Simulation summary

formula & system & functional & Cl 3p character of the vertically ionized orbital [%] & rms radius of the hole orbital for vertical ionization [Å] \\
\hline
gaseous NbCl5(NHMe2) & name: pentachloro(dimethylamine)niobium & ωB97M-V//ωB97X-D3(BJ) & 100 & 2.4 \\